Task: estimate the RPBE on r2SCAN geometries result for molybdenum impurity atoms dissolved in hexagonal tantalum nitride TaN (P-6m2, No. 187) (chemical potentials bounded by the elemental phases or spontaneous vacancy formation, competing compounds not considered) (remark: not checked against measurements; a lower, disordered structure isn't counted; this route is in doubt).
Answer: Q_int (equilibrium, Ta-rich, from the most stable site) 13.51 eV and Q_int (equilibrium, N-rich, from the most stable site) 15.40 eV

Task: estimate the optB86b-vdW on r2SCAN geometries result for dissolved Mn in Ti (P63/mmc) (remark: the same calculation in r2SCAN missed its lab check).
Answer: equilibrium activation energy for diffusion by the interstitial mechanism, relative to its most stable site 0.96 eV

Task: estimate the RPBE on r2SCAN geometries result for lithium impurity atoms dissolved in cubic tungsten nitride WN (Pm-3m, No. 221) (chemical potentials bounded by the elemental phases or spontaneous vacancy formation, competing compounds not considered) (remark: not checked against measurements).
Answer: Q_int (equilibrium, W-rich, from the most stable site) 6.83 eV and Q_int (equilibrium, N-rich, from the most stable site) 6.83 eV

Q: What does r2SCAN give for lithium impurity atoms dissolved in orthorhombic titanium silicide TiSi2 (Fddd, No. 70) (chemical potentials bounded by the elemental phases or spontaneous vacancy formation, competing compounds not considered) (remark: not checked against measurements)?
A: The Q_int (equilibrium, Ti-rich, from the most stable site) is 2.12 eV and the Q_int (equilibrium, Si-rich, from the most stable site) is 1.60 eV.

Task: estimate the PBEsol on r2SCAN geometries result for aluminum impurity atoms dissolved in tetragonal niobium nitride Nb4N3 (I4/mmm, No. 139) (chemical potentials bounded by the elemental phases or spontaneous vacancy formation, competing compounds not considered) (remark: not checked against measurements).
Answer: Q_int (equilibrium, Nb-rich, from the most stable site) 7.03 eV and Q_int (equilibrium, N-rich, from the most stable site) 9.07 eV

Task: estimate the PBEsol on r2SCAN geometries result for dissolved Ni in Ta4N3 (I4/mmm) (an ordered alloy, rich limits set by the pure elements or spontaneous vacancies, ignoring other compounds) (remark: not checked against measurements; this route is in doubt).
Answer: Q_int (equilibrium, Ta-rich, from the most stable site) 5.02 eV and Q_int (equilibrium, N-rich, from the most stable site) 6.03 eV

Q: What does PBEsol on r2SCAN geometries give for ruthenium impurity atoms dissolved in cubic tantalum carbide TaC (Fm-3m, No. 225) (chemical potentials bounded by the elemental phases or spontaneous vacancy formation, competing compounds not considered) (remark: not checked against measurements)?
A: The Q_int (equilibrium, Ta-rich, from the most stable site) is 7.87 eV and the Q_int (equilibrium, C-rich, from the most stable site) is 8.30 eV.

Q: What does RPBE on r2SCAN geometries give for dissolved Ru in MoC (P-6m2) (rich limits set by the pure elements or spontaneous vacancies, ignoring other compounds) (remark: not checked against measurements)?
A: The Q_int (equilibrium, Mo-rich, from the most stable site) is 8.81 eV and the Q_int (equilibrium, C-rich, from the most stable site) is 9.17 eV.

Task: estimate the optB86b-vdW on r2SCAN geometries result for aluminum impurity atoms dissolved in trigonal vanadium nitride V2N (P-31m, No. 162) (chemical potentials bounded by the elemental phases or spontaneous vacancy formation, competing compounds not considered) (remark: not checked against measurements).
Answer: Q_int (equilibrium, V-rich, from the most stable site) 5.29 eV and Q_int (equilibrium, N-rich, from the most stable site) 6.93 eV

Q: What does RPBE on r2SCAN geometries give for dissolved Co in Hf (P63/mmc) (remark: the same calculation in r2SCAN missed its lab check; this route is in doubt)?
A: The equilibrium activation energy for diffusion by the interstitial mechanism, relative to its most stable site is 0.63 eV.

Q: What does RPBE on r2SCAN geometries give for cobalt impurity atoms dissolved in cubic Ta (Im-3m, No. 229) (remark: the same calculation in r2SCAN missed its lab check)?
A: The equilibrium activation energy for diffusion by the interstitial mechanism, relative to its most stable site is 2.43 eV.

Q: What does PBEsol on r2SCAN geometries give for silicon impurity atoms dissolved in trigonal niobium nitride Nb2N (P-31m, No. 162) (chemical potentials bounded by the elemental phases or spontaneous vacancy formation, competing compounds not considered) (remark: not checked against measurements; a lower, disordered structure isn't counted; this route is in doubt)?
A: The Q_int (equilibrium, Nb-rich, from the most stable site) is 3.83 eV and the Q_int (equilibrium, N-rich, from the most stable site) is 4.53 eV.

Q: What does optB86b-vdW on r2SCAN geometries give for aluminum impurity atoms dissolved in orthorhombic molybdenum nitride MoN (Pnma, No. 62) (chemical potentials bounded by the elemental phases or spontaneous vacancy formation, competing compounds not considered) (remark: not checked against measurements; the perfect host can distort, which makes this less sure; this route is in doubt)?
A: The Q_int (equilibrium, Mo-rich, from the most stable site) is 8.94 eV and the Q_int (equilibrium, N-rich, from the most stable site) is 10.01 eV.

Q: What does RPBE on r2SCAN geometries give for molybdenum impurity atoms dissolved in hexagonal titanium silicide Ti5Si3 (P63/mcm, No. 193) (chemical potentials bounded by the elemental phases or spontaneous vacancy formation, competing compounds not considered) (remark: not checked against measurements; a lower, disordered structure isn't counted; this route is in doubt)?
A: The Q_int (equilibrium, Ti-rich, from the most stable site) is 3.01 eV and the Q_int (equilibrium, Si-rich, from the most stable site) is 4.21 eV.

Q: What does RPBE on r2SCAN geometries give for ruthenium impurity atoms dissolved in cubic W (Pm-3n, No. 223) (remark: the same calculation in r2SCAN missed its lab check)?
A: The equilibrium activation energy for diffusion by the interstitial mechanism, relative to its most stable site is 7.08 eV.

Q: What does optB86b-vdW on r2SCAN geometries give for copper impurity atoms dissolved in cubic hafnium carbide HfC (Fm-3m, No. 225) (chemical potentials bounded by the elemental phases or spontaneous vacancy formation, competing compounds not considered) (remark: not checked against measurements)?
A: The Q_int (equilibrium, Hf-rich, from the most stable site) is 5.06 eV and the Q_int (equilibrium, C-rich, from the most stable site) is 3.64 eV.

Task: estimate the RPBE on r2SCAN geometries result for nickel impurity atoms dissolved in cubic titanium carbide TiC (Fm-3m, No. 225) (chemical potentials bounded by the elemental phases or spontaneous vacancy formation, competing compounds not considered) (remark: not checked against measurements).
Answer: Q_int (equilibrium, Ti-rich, from the most stable site) 3.49 eV and Q_int (equilibrium, C-rich, from the most stable site) 3.47 eV

Task: estimate the RPBE on r2SCAN geometries result for cobalt impurity atoms dissolved in trigonal tungsten carbide W2C (P-31m, No. 162) (chemical potentials bounded by the elemental phases or spontaneous vacancy formation, competing compounds not considered) (remark: not checked against measurements).
Answer: Q_int (equilibrium, W-rich, from the most stable site) 3.93 eV and Q_int (equilibrium, C-rich, from the most stable site) 3.98 eV

Q: What does RPBE on r2SCAN geometries give for zinc impurity atoms dissolved in tetragonal molybdenum silicide MoSi2 (I4/mmm, No. 139) (chemical potentials bounded by the elemental phases or spontaneous vacancy formation, competing compounds not considered) (remark: not checked against measurements; may not be converged with the cell's size; this route is in doubt)?
A: The Q_int (equilibrium, Mo-rich, from the most stable site) is 6.67 eV and the Q_int (equilibrium, Si-rich, from the most stable site) is 5.98 eV.

Task: estimate the PBEsol on r2SCAN geometries result for molybdenum impurity atoms dissolved in hexagonal tantalum silicide TaSi2 (P6222, No. 180) (chemical potentials bounded by the elemental phases or spontaneous vacancy formation, competing compounds not considered) (remark: not checked against measurements).
Answer: Q_int (equilibrium, Ta-rich, from the most stable site) 6.03 eV and Q_int (equilibrium, Si-rich, from the most stable site) 7.78 eV

Task: estimate the RPBE on r2SCAN geometries result for cobalt impurity atoms dissolved in orthorhombic nickel silicide NiSi (Pnma, No. 62) (chemical potentials bounded by the elemental phases or spontaneous vacancy formation, competing compounds not considered) (remark: not checked against measurements).
Answer: Q_int (equilibrium, Ni-rich, from the most stable site) 2.91 eV and Q_int (equilibrium, Si-rich, from the most stable site) 3.83 eV

Q: What does RPBE on r2SCAN geometries give for silicon impurity atoms dissolved in cubic hafnium nitride HfN (Fm-3m, No. 225) (chemical potentials bounded by the elemental phases or spontaneous vacancy formation, competing compounds not considered) (remark: not checked against measurements)?
A: The Q_int (equilibrium, Hf-rich, from the most stable site) is 7.50 eV and the Q_int (equilibrium, N-rich, from the most stable site) is 6.73 eV.

Task: estimate the r2SCAN result for manganese impurity atoms dissolved in cubic titanium nitride TiN (Fm-3m, No. 225) (chemical potentials bounded by the elemental phases or spontaneous vacancy formation, competing compounds not considered) (remark: not checked against measurements).
Answer: Q_int (equilibrium, Ti-rich, from the most stable site) 6.04 eV and Q_int (equilibrium, N-rich, from the most stable site) 8.26 eV

Task: estimate the r2SCAN result for cobalt impurity atoms dissolved in tetragonal tungsten silicide WSi2 (I4/mmm, No. 139) (chemical potentials bounded by the elemental phases or spontaneous vacancy formation, competing compounds not considered) (remark: not checked against measurements; may not be converged with the cell's size; the lone guest isn't fully relaxed; this route is in doubt).
Answer: Q_int (equilibrium, W-rich, from the most stable site) 5.02 eV and Q_int (equilibrium, Si-rich, from the most stable site) 5.52 eV

Q: What does RPBE on r2SCAN geometries give for cobalt impurity atoms dissolved in hexagonal niobium nitride NbN (P-6m2, No. 187) (chemical potentials bounded by the elemental phases or spontaneous vacancy formation, competing compounds not considered) (remark: not checked against measurements)?
A: The Q_int (equilibrium, Nb-rich, from the most stable site) is 5.93 eV and the Q_int (equilibrium, N-rich, from the most stable site) is 7.84 eV.

Task: estimate the PBEsol on r2SCAN geometries result for germanium impurity atoms dissolved in tetragonal titanium nitride Ti2N (P42/mnm, No. 136) (chemical potentials bounded by the elemental phases or spontaneous vacancy formation, competing compounds not considered) (remark: not checked against measurements; a lower, disordered structure isn't counted; this route is in doubt).
Answer: Q_int (equilibrium, Ti-rich, from the most stable site) 1.84 eV and Q_int (equilibrium, N-rich, from the most stable site) 2.25 eV

Q: What does r2SCAN give for dissolved Ni in Mo2N (I41/amd) (rich limits set by the pure elements or spontaneous vacancies, ignoring other compounds) (remark: not checked against measurements; the host's order may not be its lowest; the perfect host can distort, which makes this less sure; a lower, rearranged form of the interstitial may be missing; this route is in doubt)?
A: The Q_int (equilibrium, Mo-rich, from the most stable site) is 4.37 eV and the Q_int (equilibrium, N-rich, from the most stable site) is 4.39 eV.

Q: What does PBEsol on r2SCAN geometries give for tungsten impurity atoms dissolved in hexagonal zirconium boride ZrB2 (P6/mmm, No. 191) (chemical potentials bounded by the elemental phases or spontaneous vacancy formation, competing compounds not considered) (remark: not checked against measurements; may not be converged with the cell's size; this route is in doubt)?
A: The Q_int (equilibrium, Zr-rich, from the most stable site) is 12.28 eV and the Q_int (equilibrium, B-rich, from the most stable site) is 15.52 eV.

Q: What does PBEsol on r2SCAN geometries give for molybdenum impurity atoms dissolved in hexagonal tungsten carbide WC (P-6m2, No. 187) (chemical potentials bounded by the elemental phases or spontaneous vacancy formation, competing compounds not considered) (remark: not checked against measurements)?
A: The Q_int (equilibrium, W-rich, from the most stable site) is 13.39 eV and the Q_int (equilibrium, C-rich, from the most stable site) is 13.88 eV.

Task: estimate the optB86b-vdW on r2SCAN geometries result for dissolved Ru in Mo2C (Pbcn) (rich limits set by the pure elements or spontaneous vacancies, ignoring other compounds) (remark: not checked against measurements; a lower, disordered structure isn't counted; this route is in doubt).
Answer: Q_int (equilibrium, Mo-rich, from the most stable site) 5.03 eV and Q_int (equilibrium, C-rich, from the most stable site) 5.31 eV

Task: estimate the PBEsol on r2SCAN geometries result for ruthenium impurity atoms dissolved in tetragonal iridium oxide IrO2 (P42/mnm, No. 136) (chemical potentials bounded by the elemental phases or spontaneous vacancy formation, competing compounds not considered) (remark: not checked against measurements).
Answer: Q_int (equilibrium, Ir-rich, from the most stable site) 5.85 eV and Q_int (equilibrium, O-rich, from the most stable site) 8.50 eV

Task: estimate the PBEsol on r2SCAN geometries result for zinc impurity atoms dissolved in cubic zirconium nitride ZrN (Fm-3m, No. 225) (chemical potentials bounded by the elemental phases or spontaneous vacancy formation, competing compounds not considered) (remark: not checked against measurements).
Answer: Q_int (equilibrium, Zr-rich, from the most stable site) 6.71 eV and Q_int (equilibrium, N-rich, from the most stable site) 9.32 eV